Relaxed structures from a DFT study of these cases:
- Ag on Ni's site in Ni2Si (Pnma)
- Ag on Si's site in Ni2Si (Pnma)
- interstitial Ag in Ni2Si (Pnma)
- an added Ag atom in Ni2Si (Pnma)
- dissolved Ag in Ni2Si (Pnma)
- Ag migration by the interstitial mechanism in Ni2Si (Pnma)
- Ag migration by the vacancy mechanism in Ni2Si (Pnma)

They can include metastable forms and reference structures, such as a clean host or a free molecule. Learned potentials proposed many of the starting structures, and made any amorphous part.

The perfect supercell (64 Ni and 32 Si atoms), relaxed in r2SCAN:
96
Lattice="0 7.3968 7.0097 0 -7.3968 7.0097 9.8608 0 -7.0097" pbc="T T T"
Ni 9.015 0.924 -3.926
Ni 5.768 -0.925 -3.085
Si 8.426 -0.925 -2.703
Si 8.427 2.774 -2.703
Ni 7.181 -2.774 -2.063
Ni 7.181 0.925 -2.063
Ni 9.646 -2.774 -1.443
Ni 4.716 0.925 -1.443
Ni 9.646 0.924 -1.444
Ni 9.646 4.623 -1.443
Si 5.961 -0.925 -0.803
Si 5.961 2.774 -0.802
Ni 8.233 -4.623 -0.421
Ni 3.303 -0.925 -0.421
Ni 8.233 -0.925 -0.421
Ni 8.234 2.774 -0.421
Ni 6.55 -2.774 0.42
Ni 1.619 0.924 0.42
Ni 6.55 0.924 0.419
Ni 6.55 4.623 0.42
Si 8.822 -6.472 0.802
Si 3.892 -2.774 0.802
Si 8.822 -2.774 0.801
Si 3.891 0.924 0.801
Si 8.823 0.924 0.801
Si 8.822 4.623 0.801
Ni 5.137 -4.623 1.442
Ni 0.207 -0.925 1.442
Ni 5.137 -0.924 1.442
Ni 5.137 2.773 1.442
Ni 7.602 -4.623 2.062
Ni 2.672 -0.925 2.061
Ni 7.602 -0.925 2.061
Ni 2.672 2.774 2.061
Ni 7.602 2.773 2.062
Ni 7.602 6.472 2.062
Si 6.357 -6.472 2.702
Si 1.427 -2.774 2.702
Si 6.357 -2.774 2.703
Si 1.427 0.924 2.702
Si 6.357 0.924 2.702
Si 6.357 4.623 2.703
Ni 4.085 -2.774 3.084
Ni 9.015 -2.774 3.084
Ni 4.085 0.924 3.084
Ni 9.015 0.925 3.084
Ni 4.085 4.623 3.084
Ni 9.015 4.623 3.084
Ni 0.838 -4.623 3.925
Ni 5.768 -4.623 3.925
Ni 0.837 -0.925 3.924
Ni 5.768 -0.925 3.925
Ni 0.839 2.773 3.924
Ni 5.768 2.774 3.925
Si 3.496 -4.623 4.306
Si 3.496 -0.925 4.306
Si 8.426 -0.925 4.306
Si 3.496 2.774 4.306
Si 8.427 2.774 4.306
Si 3.496 6.472 4.306
Ni 2.251 -6.472 4.947
Ni 2.251 -2.774 4.947
Ni 7.181 -2.774 4.947
Ni 2.251 0.924 4.947
Ni 7.181 0.925 4.947
Ni 2.251 4.623 4.947
Ni 4.716 -2.774 5.566
Ni 4.716 0.924 5.567
Ni 9.646 0.924 5.566
Ni 4.716 4.623 5.566
Si 1.031 -4.623 6.207
Si 1.031 -0.925 6.207
Si 5.961 -0.925 6.207
Si 1.03 2.774 6.207
Si 5.961 2.774 6.207
Si 1.031 6.472 6.207
Ni 3.303 -4.623 6.589
Ni 3.303 -0.925 6.589
Ni 8.233 -0.925 6.589
Ni 3.303 2.774 6.589
Ni 1.62 -2.774 7.429
Ni 1.619 0.925 7.429
Ni 6.55 0.924 7.429
Ni 1.62 4.623 7.429
Si 3.892 -2.774 7.811
Si 3.892 0.925 7.811
Ni 0.207 -4.623 8.452
Ni 0.207 -0.925 8.452
Ni 5.137 -0.924 8.452
Ni 0.207 2.774 8.452
Ni 2.672 -0.925 9.071
Ni 2.672 2.774 9.071
Si 1.427 -2.774 9.712
Si 1.426 0.924 9.712
Ni 4.085 0.925 10.094
Ni 0.838 -0.925 10.934
